DFT results

- Ni(CH2CHCH2)2* on Al/Ni-terminated NiAl(110) precovered with 2.1 CH2CHCH2/nm², slab cell with a surface area of 0.94 nm²: rev-vdW-DF2 Bader net charge Q_ads -1.32 e, adsorption-induced work function change -0.26 eV, top harmonic vibrational frequency of the adsorbed species 3143 cm^-1
- CHCCHCHCHC on Al/Ru-terminated RuAl(110): rev-vdW-DF2 Bader net charge Q_ads -1.92 e, adsorbate-induced work function change, one adsorbate per 1.01 nm² -0.55 eV, top harmonic vibrational frequency of the adsorbed species 3067 cm^-1
- HCOO adsorbed on Br-precovered Mo(321) with 6.3 Br atoms per nm², slab cell with a surface area of 1.11 nm²: rev-vdW-DF2 Bader net charge Q_ads -0.69 e, adsorption-induced work function change -0.17 eV, top harmonic vibrational frequency of the adsorbed species 2983 cm^-1
- CH2C(O)CHC(CH)O* on Rh(100): rev-vdW-DF2 Bader net charge Q_ads -0.95 e, adsorbate-induced work function change, one adsorbate per 1.16 nm² -0.39 eV, top harmonic vibrational frequency of the adsorbed species 3089 cm^-1
- CHOH adsorbed on Ru(10-15) precovered with 8.9 CO per nm², 1.35 nm² cell: rev-vdW-DF2 (remark: the search may have missed a lower arrangement of the layer) Bader net charge Q_ads -0.18 e, adsorption-induced work function change -0.29 eV, top harmonic vibrational frequency of the adsorbed species 3285 cm^-1
- aniline adsorbed on GaN(0001), with three Cl for every four top Ga atoms, coverage 0.95 per nm², intact: r²SCAN+rVV10 (remark: the slab has an unscreened polarization field; a bond of the surface opens) sum of the net atomic Bader charges over the adsorbate 0.15 e, vacuum level shift ΔE_vac due to adsorption -0.36 eV
- HCO adsorbed on Ni-terminated δ-Ni2Si(100) (axes b < a < c) precovered with 15.3 Si per nm², 1.05 nm² cell: rev-vdW-DF2 Bader net charge Q_ads -1.95 e, adsorption-induced work function change -0.01 eV, top harmonic vibrational frequency of the adsorbed species 2921 cm^-1
- CH3CHCH adsorbed on Ir(100): rev-vdW-DF2 (remark: some starts fell apart, so it may be short-lived) Bader net charge Q_ads -0.21 e, adsorbate-induced work function change, one adsorbate per 1.19 nm² -0.60 eV, top harmonic vibrational frequency of the adsorbed species 3020 cm^-1
- Ta(NMe2)5 adsorbed on Ge(100)-(2×1), with one OH and one H on each dimer, and every OH on the same side of the row, undissociated, 0.78 molecules/nm²: r²SCAN+rVV10 (remark: at best metastable, as a reacted form is lower in r2SCAN+rVV10) sum of the net atomic Bader charges over the adsorbate 0.04 e, vacuum level shift ΔE_vac due to adsorption -0.21 eV
- SiH2SiH2 adsorbed on Si-terminated Mo3Si(110) precovered with 4.4 Cl per nm², 1.35 nm² cell: rev-vdW-DF2 Bader net charge Q_ads -0.32 e, adsorption-induced work function change -0.02 eV, top harmonic vibrational frequency of the adsorbed species 2161 cm^-1